DFT results

- orthorhombic uranium plutonium sulfide UPu<sub>2</sub>S<sub>6</sub> (Immm): r²SCAN nearest-neighbour bond length d(U–S) 2.78 angstrom, nearest-neighbour bond length d(Pu–S) 2.80 angstrom
- tetragonal Cu-Zn-Ga compound Cu<sub>5</sub>ZnGa<sub>2</sub> (P4/mmm): r²SCAN first-neighbor distance r(Cu–Cu) 2.52 angstrom, nearest-neighbour bond length d(Cu–Ga) 2.52 angstrom, nearest-neighbour bond length d(Cu–Zn) 2.54 angstrom
- Cs2Cr4O13 (P21/c): r²SCAN nearest-neighbour bond length d(Cr–O) 1.57 angstrom, nearest-neighbour bond length d(Cs–O) 3.07 angstrom
- orthorhombic V<sub>3</sub>La<sub>5</sub>O<sub>7</sub>Se<sub>6</sub> (Pmmn): r²SCAN nearest-neighbour bond length d(V–O) 1.81 angstrom, nearest-neighbour bond length d(La–O) 2.36 angstrom, nearest-neighbour bond length d(V–Se) 2.53 angstrom
- Mn2Fe3Al3 (Immm): r²SCAN first-neighbor distance r(Fe–Fe) 2.54 angstrom, nearest-neighbour bond length d(Fe–Al) 2.63 angstrom, nearest-neighbour bond length d(Mn–Al) 2.63 angstrom
- orthorhombic Ti-Sn compound Ti<sub>6</sub>Sn<sub>5</sub> (Immm): r²SCAN first-neighbor distance r(Ti–Ti) 2.68 angstrom, nearest-neighbour bond length d(Ti–Sn) 2.78 angstrom, first-neighbor distance r(Sn–Sn) 2.80 angstrom
- tetragonal Ca-Mg-Zn-Ga compound Ca<sub>2</sub>MgZn<sub>3</sub>Ga<sub>4</sub> (P-4m2): r²SCAN nearest-neighbour bond length d(Zn–Ga) 2.46 angstrom, nearest-neighbour bond length d(Mg–Ga) 2.66 angstrom, nearest-neighbour bond length d(Ca–Zn) 3.18 angstrom
- orthorhombic Hf-Co-Ga compound Hf<sub>2</sub>Co<sub>3</sub>Ga<sub>4</sub> (Fmmm): r²SCAN nearest-neighbour bond length d(Co–Ga) 2.43 angstrom, nearest-neighbour bond length d(Hf–Co) 2.89 angstrom